First-principles data

crystal; system; method; remark; ionisation energy from the bulk band edge (mean of both faces) [eV]
freestanding (110)-oriented HfO₂ thin film 4 cation layers thick, cut from the ferroelectric orthorhombic Pca2_1 phase; polar axis c, bare; one-shot HSE06 on r2SCAN+rVV10 orbitals and geometries; "this method missed its lab check; the k-mesh can miss a band edge"; 7.00